DFT results

At the r²SCAN+rVV10 level, a (001) slab of GaKSe2 in C2/c (21.4 Å thick film) shows a surface energy γ of 0.44 J/m².
According to PET-OMat-S (machine-learned potential), Be at the Co position in B20 cobalt monosilicide (substitution level 1/16) has an energy of substitution of 1.85 eV.
According to r²SCAN+D3(BJ)-ATM, Ga substituting for Hg in MgCd2HgTe4 in I-42m (1 in 4) (remark: doubtful) has a total magnetic moment per cell of 0.500 μB and a maximum site-projected spin moment of 0.124 μB.
According to PBEsol, SnPdZr in P63/mmc has an electronic density of states near the Fermi level (within about 0.4 eV) of 0.625 states/eV per atom.